Calculated properties

triclinic Sn2Ge3C5Si2 (space group P1) / SevenNet-0 (machine-learned potential) / V/N: 14.4 A^3/atom
NbAgCu4 (space group F-43m) / r2SCAN-L / V/N: 13.6 A^3/atom